clean NiSi(010) surface (indexed in Pnma with b as the shortest axis), surface Si atom (bonded to 4 Ni and Si, and to Cl of the adsorbate; 0.1 Å above the adsorbate-free surface's top heavy atom) beside adsorbed atomic Cl, surface concentration Γ = 0.89 nm⁻² by r²SCAN+rVV10 (remark: the thin slab distorts; the surface is metastable, as it has a lower form) → length of the shortest silicon–nickel bond 2.26 Å, maximum Si–Ni bond length 2.44 Å, bond length d(Si-Si) 2.48 Å, Si–Cl bond length to the adsorbate 2.09 Å